Within r²SCAN+rVV10, Nd1 S2 Tl1 (space group R-3m) is found to have a mean atomic volume of 27.6 Å^3/atom.
Within r2SCAN, H4 Mg1 Sr1 (space group Cmc21) is found to have an average Sr vibrational frequency ωav of 110 1/cm, an average Mg vibrational frequency ωav of 254 1/cm and an average H vibrational frequency ωav of 911 1/cm.
K4Y3SbSe8 (space group R-3m) was studied in r²SCAN+rVV10 (remark: without LO-TO splitting), where its maximum zone-center phonon frequency (no LO-TO splitting) equals 211 1/cm.
Within r²SCAN+U, sarcopside-type Co3(PO4)2 (space group P21/c) is found to have a specific heat at constant volume at 298 K of 0.600 J/g·K.
N-type carriers in Ca1 F6 Se1 (space group R-3) was studied in HSE06+SOC, where its Seebeck coefficient S at T = 900 K and doping concentration 1e+18 cm⁻³ equals -821 μV/K, its Seebeck coefficient S at T = 900 K and doping concentration 1e+19 cm⁻³ equals -622 μV/K, its Seebeck coefficient S at T = 900 K and doping concentration 1e+20 cm⁻³ equals -424 μV/K and its Seebeck coefficient S at T = 900 K and doping concentration 1e+21 cm⁻³ equals -225 μV/K.
CaMnP2O7 (space group P-1) (at 600 K) was studied in r²SCAN+U, where its cutoff frequency for 50% of the phonon heat transport in 100 nm grains equals 80 1/cm and its cutoff frequency for 90% of the phonon heat transport in 100 nm grains equals 559 1/cm.
Within HSE06+SOC, holes in Ba3P2S8 (space group P-3m1) is found to have a Seebeck coefficient S at T = 300 K and doping concentration 1e+18 cm⁻³ of 518 μV/K, a Seebeck coefficient S at T = 300 K and doping concentration 1e+19 cm⁻³ of 319 μV/K, a Seebeck coefficient S at T = 300 K and doping concentration 1e+20 cm⁻³ of 125 μV/K and a Seebeck coefficient S at T = 300 K and doping concentration 1e+21 cm⁻³ of 61 μV/K.
MnSi(BO3)2 (space group R-3) was studied in r²SCAN+U (remark: without LO-TO splitting), where its maximum zone-center phonon frequency (no LO-TO splitting) equals 1262 1/cm.
Zr3Fe2Si3 (space group Cmcm) was studied in r2SCAN, where its rms vibrational amplitude of Zr in the a direction at 298 K equals 0.066 Å, its root-mean-square displacement of zirconium atoms along b at 298 K equals 0.066 Å, its √⟨u_c²⟩ of Zr at 298 K equals 0.060 Å, its rms vibrational amplitude of Fe in the a direction at 298 K equals 0.071 Å, its root-mean-square displacement of iron atoms along b at 298 K equals 0.067 Å and its √⟨u_c²⟩ of Fe at 298 K equals 0.066 Å.
Within r2SCAN, Ca1 N2 Sr1 Zn1 (space group I4mm) is found to have a maximum polar-mode LO frequency ωLO of 784 1/cm.
Within r2SCAN, ruthenium monoboride (space group Immm) is found to have a Ru RMS displacement per axis at 0 K of 0.029 Å and a B RMS displacement per axis at 0 K of 0.055 Å.
barium hydride chloride (space group P4/nmm) was studied in HSE06, where its ε∞ equals 3.34, its refractive index equals 1.83, its birefringence Δn equals 0.014, its sub-bandgap reflectance equals 0.085 and its αe equals 7.32 Å³ per formula unit.